First-principles data

compound & space group & case & method & remark & result \\
\hline
CH3CH on the Al/Co-terminated (110) surface of CoAl & - & - & optB88-vdW//rev-vdW-DF2 & the same calculation in rev-vdW-DF2 missed its lab check & formation energy relative to CH4(g) and H2(g) 1.35 eV \\
antimonselite (Sb2Se3) & - & P replacing Sb (P_Sb), Wyckoff 4c, CN = 6 (Se), d_avg = 2.95 Å & r2SCAN+rVV10 & - & distance between P and its nearest neighbor Se in the +2 charge state 2.28 angstrom; P off-site displacement, q = +2 0.91 angstrom; distance between P and its nearest neighbor Se in the -2 charge state 2.30 angstrom; P off-site displacement, q = -2 1.28 angstrom \\
CaPd2Si2 & #139 & r²SCAN geometry & LAK + Boltzmann transport with a constant mean free path & the same calculation in r2SCAN missed its lab check; a component's sign depends on the scattering that is assumed & ordinary RH (B ∥ a, B → 0, 295 K) 0.477 ×10⁻¹⁰ m³/C; low-field ordinary RH (295 K, H ∥ c) 0.539 ×10⁻¹⁰ m³/C; ordinary RH at 295 K (low-field limit, directional average, negative if electron-like) 0.497 ×10⁻¹⁰ m³/C \\
magnesium at the Σ5 (310)[001] symmetric tilt grain boundary in fcc aluminum & - & area per solute atom of 1.01 nm² & DFT-r2SCAN & only its sign was checked against measurements & Rice-Wang change in work of separation per solute atom, solute left in its as-cleaved position (negative if embrittling) 0.23 eV; W_sep(segregated) − W_sep(clean), as-cleaved solute position 0.04 J/m2 \\
CoSi(100) slab with one F atom substituted at the Co site 0.1 Å below its Co/Si-terminated surface & - & F displaced from the lattice site after relaxation & r2SCAN+rVV10 on rescaled rev-vdW-DF2 geometries & the same calculation in rev-vdW-DF2 missed its lab check on pure metals; the slab may have a lower magnetic state; metastable, as the impurity lies lower away from the site & energy of segregation from the corresponding site 4.3 Å deep to this site (negative if favorable) -4.14 eV \\
Y substitutional at the Te site of freestanding single-layer 2H-MoTe2 & - & - & dielectric-dependent range-separated hybrid r2SCAN & such values missed their lab check & donor level (0/+) above Ev 0.61 eV; donor level (0/+) below Ec 1.29 eV; ε(+1/0) vs. vacuum -4.79 eV; acceptor level (-/0) above Ev 1.35 eV; acceptor level (-/0) below Ec 0.56 eV; ε(0/-1) vs. vacuum -4.05 eV \\
gas-phase dissociation Sn(allyl)2 → Sn(allyl) + allyl & - & - & ωB97M-V//ωB97X-D3(BJ) & not checked against measurements & bond dissociation energy D_0 1.82 eV \\
surface reaction Ir(CO)3(ads) + AlH3Cl(ads) → IrH(CO)3(ads) + AlH2Cl(ads) on Ir(111) & - & - & RPBE//rev-vdW-DF2 & a bond is so stretched that an adsorbate may be little more than its pieces; an earlier saddle may be higher & activation energy relative to the separately adsorbed reactants 0.45 eV \\
SiH2OH* → SiHOH* + H* on the Si-terminated Mo3Si(110) surface & - & - & rev-vdW-DF2 & - & Si-H separation at the saddle point for the dissociating bond 2.32 angstrom; ν‡ (magnitude of the imaginary frequency, fixed slab) 445 cm-1; net atomic Bader charges summed over the adsorbate in the transition state -0.35 e; zero-point energy correction to the forward activation energy -0.05 eV \\
Ag_6/ZrN(100) (clean surface) & - & most favorable adsorption geometry found, cluster unreacted with the surface & DFT-PBEsol & the same calculation in r2SCAN+rVV10 missed its lab check; a larger cell may hold a lower, longer shape & cluster binding energy per atom vs. separated adatoms on the surface (positive = bound) 0.46 eV; E_detach (one atom to an isolated adatom) 0.80 eV; excess energy per atom relative to the bulk metal 0.69 eV; mean adsorption energy per atom relative to free atoms (positive = exothermic) 2.40 eV; energy cost of dividing into two surface-bound clusters with 4 and 2 atoms 1.06 eV; energy cost of dividing into two surface-bound clusters with 3 and 3 atoms 1.50 eV \\
Ru (0001), bare & - & reaction TiBr4 → TiBr3* + Br*, 1.01 nm² periodic slab model & r2SCAN+rVV10 & this method missed its lab check on barriers; a higher saddle may lie on the way; other bonds change too & transition-state energy referenced to the reactants at infinite separation -4.34 eV \\
tetragonal BaTiO3 & P4mm & As on O's site, on the 1b site with 2 Ti neighbours at a mean 2.05 Å & DFT-r2SCAN & the perfect host is probably unstable at 0 K & distance between As and its nearest neighbor O in the +5 charge state 1.79 angstrom; As off-site displacement, q = +5 0.67 angstrom; distance between As and its nearest neighbor O in the +3 charge state 1.84 angstrom; As off-site displacement, q = +3 0.89 angstrom; distance between As and its nearest neighbor Ti in the 0 charge state 2.33 angstrom; As off-site displacement, q = 0 0.07 angstrom \\
C_Si defect 0.6 Å beneath the Ni-terminated (100) surface of δ-Ni2Si & - & lattice parameters b < a < c & r2SCAN+rVV10 on rescaled rev-vdW-DF2 geometries & the same calculation in rev-vdW-DF2 missed its lab check on pure metals & energy of segregation from the corresponding site 3.5 Å deep to this site (negative if favorable) -0.68 eV \\
WCl_ads → W_ads + Cl_ads on tetragonal-phase WSi2(112), Si-terminated & - & - & r2SCAN+rVV10//rev-vdW-DF2 & the same calculation in rev-vdW-DF2 missed its lab check & activation barrier relative to the adsorbed reactant 1.53 eV \\
bare Si(001)-(2×1) surface with rebonded SB steps & - & reaction AsH3(g) → AsH2* + H* (dissociative adsorption) at two neighbouring rebonded atoms at a step's foot (bare Si and bare Si), 4.73 nm² simulation cell & transition-state theory on RPBE//r2SCAN+rVV10 & r2SCAN+rVV10 missed its lab check on barriers; the steps were kept buckled, though a level form with spins is lower in some methods & decadic logarithm of the rate per available site in 1/s, from the gas phase over the barrier, at 1 Torr and 400 °C 1.5; decadic logarithm of the rate per available site in 1/s, from the gas phase over the barrier, at 1 Torr and 600 °C 1.8; decadic logarithm of the rate per available site in 1/s, from the gas phase over the barrier, at 1 Torr and 800 °C 2.0; decadic logarithm of the rate per available site in 1/s, from the gas phase over the barrier, at 1 Torr and 1000 °C 2.2 \\
gas-phase reaction Ru(cod)(CO)3 → Ru(cod)(CO)2 + CO & - & cod: 1,5-cyclooctadiene & r2SCAN-D4//PBE0-D3(BJ) & the same calculation in ωB97M-V missed its lab check & 298 K enthalpy of reaction 150.0 kJ/mol \\
the reaction SiH2OH* → SiH2* + OH* on Si-terminated hexagonal MoSi2(10-11) & - & - & optB88-vdW//rev-vdW-DF2 & the same calculation in rev-vdW-DF2 missed its lab check; the surface itself rearranges & activation barrier relative to the adsorbed reactant 0.11 eV \\
bare rutile TiO2(110) & - & ordered monolayer of the thiol C4H10S (R-SH → RS* + H*, R = butyl, H* on a surface anion), coverage 5.23 molecules nm⁻², 2 per surface cell & BEEF-vdW on rev-vdW-DF2 geometries & not checked against measurements; sensitive to the slab's thickness; not every molecule is bonded to the surface; protons moved, so the layer isn't quite the equation's product & ΔE_rxn per molecule (vs uncoated surface + gas, negative if favourable) -0.55 eV \\
reaction in water in which HO2⁻ retains its O–O bond while cleaving the Si–O bond of a Si(OH)F2-OSiH3 cluster used to model SiO2 & - & explicit solvation by 3 further H2O, 1 mol dm⁻³ etchant, by an associative mechanism & ωB97M-V/SMD//B3LYP-D4 & this method missed its lab check & gas-phase electronic contribution to the activation free energy at 25 °C 101.6 kJ/mol; implicit solvation contribution to the free energy barrier at 25 °C -14.2 kJ/mol; ΔZPE term of the free-energy barrier ΔG‡ at 25 °C -10.5 kJ/mol; ΔH‡_thermal (25 °C, excl. ZPE) -5.4 kJ/mol; activation entropy term −TΔS‡ at 25 °C 13.3 kJ/mol \\
the gas-phase ligand exchange Si(CH3)3(N(CH3)2) + BH3 → SiH(CH3)3 + BH2N(CH3)2 & - & - & ωB97M-V//ωB97X-D3(BJ) & - & κ_Eck at 100 °C for the highest-lying TS 1; κ_Eck at 200 °C for the highest-lying TS 1; κ_Eck at 300 °C for the highest-lying TS 1; κ_Eck at 400 °C for the highest-lying TS 1 \\
the aqueous cleavage of the Si-Si bond of SiH(SiH3)2-SiH3 (a cluster model of silicon) by HF with HCl & - & 3 further explicit waters, etchant at 1 mol/L, its parts already together, direct path with no adduct & DLPNO-CCSD(T)/CBS//B3LYP-D4 plus ωB97M-V/SMD solvation & this method missed its lab check; the change with temperature is unreliable & per-bond log10 TST rate (rate in s⁻¹) for 1 M preassociated etchant at T = 80 °C -8.8 \\
oxygen vacancy with incorporated nitrogen near the interface between amorphous Al2O3 and the amorphous InGaZn4O7 beneath it & - & in the amorphous Al2O3, 5.2 Å away from interface 1 & DFT-HSE06 & one site in one model & net magnetic moment (spin only) in charge state -1 0.00 Bohr magnetons; d(N–Al), shortest bond of the N atom, q = -1 1.778 angstrom; intrinsic atomic orbital charge, N atom, q = -1 -1.14 e \\
SnF4 surface with (001) orientation & - & reaction Sn(PMe3)2* + 4 F* → Sn vacancy + SnF4(PMe3)2(g) at a top Sn atom (originally bonded to 6 F), in-plane supercell area: 1.65 nm2 & r2SCAN+rVV10 & not checked against measurements; a state may be metastable & E_des(etch product) 4.11 eV \\
gas-phase dissociative ionization e⁻ + SrMe → Sr⁺ + CH3 + 2 e⁻ & - & - & ωB97M-V//ωB97X-D3(BJ) & not checked against measurements & thermodynamic threshold (T = 0 K) 7.10 eV \\
amorphous In-Ga oxide (In:Ga = 1:5) & - & Ga atom (neighbours O at 1.89, 1.90, 1.96, 1.97 and 2.05 Å; nearest metal Ga at 2.89 Å), defect-free, quenched sample 1 & LAK ΔSCF on r2SCAN geometries & not checked against measurements; a learned potential made the glass & Ga 2p core-level binding energy shift relative to the Ga average in the defect-free film -0.04 eV \\
the gas-phase oxidative addition WCp2 + CH3OH → WH(CH3O)Cp2 & - & - & PW6B95-D3(BJ)//ωB97X-D3(BJ) & the same calculation in ωB97M-V missed its lab check on activation energies; strong spin-orbit coupling is left out & H(TS) − H(separated reactants) at 298 K on the triplet (S = 1) surface 100.0 kJ/mol \\
the Σ9 (771)/(-5-57)[1-10] asymmetric tilt grain boundary in rock-salt TiN & - & - & DFT-r2SCAN & a lower structure may exist & distance from the center of the largest interstitial hole to the nearest nucleus 2.43 angstrom \\
rutile SnO2 & - & Fe replacing Sn (Fe_Sn), charge state +1, 3 unpaired electrons & DFT-r2SCAN & - & distance of the iron atom from its nominal lattice position 0.00 angstrom \\
alpha-Ga2O3 & - & Zr replacing Ga (Zr_Ga), charge state +1, free-carrier scattering neglected, directionally averaged & r2SCAN + T-matrix and Boltzmann transport & this method missed its lab check on dopants that give free carriers; the defect's scattering is probably a little low & lattice thermal conductivity at 300 K for a defect concentration of 1 × 10¹⁷ cm⁻³ 16.3 W m-1 K-1; lattice thermal conductivity κL (300 K, 1e18 defects/cm³) 16.3 W m-1 K-1; kL (300 K, defect conc. 1e19 cm⁻³) 16.2 W m-1 K-1; κ_latt(300 K) at a defect concentration of 1×10²⁰ cm⁻³ 15.1 W m-1 K-1; κ_lat(300 K) at a defect concentration of 1×10²¹ cm⁻³ 10.9 W m-1 K-1 \\
the aqueous conversion of [Hf(SO4)2(H2O)4] (dodecahedral, singlet, ligand bound by 4 sulfuryl O) to [Hf(SO4)2(H2O)5] (square antiprismatic, singlet, ligand bound by 3 sulfuryl O) & - & balanced by liquid water; ligand, in any protonation state: sulfate & r2SCAN-D4/SMD//B3LYP-D4 with no outer waters & not checked against measurements & standard Gibbs free energy change at 25 °C 11.3 kJ/mol \\
a-Si2N2O & - & reaction Si-N + HF → Si-F + H-N of one molecule with one Si-N bond, averaged over 3 representative bonds & r2SCAN on r2SCAN+rVV10 geometries & the same calculation in r2SCAN+rVV10 missed its lab check on reaction energies; a learned potential made the glass; many such bonds gave no path; at some sites the attacked bond doesn't fully break & product-state energy with the free molecule plus empty glass as the zero of energy (negative = more stable) 0.36 eV \\
Ru(0001)/a-HfO2/Ru(0001) stack & - & interface no. 1 & DFT-r2SCAN & one small model of the interface; the same calculation in HSE06 failed its lab check on electron barriers & valence band offset between the electrode Fermi level and the oxide VBM 2.58 eV \\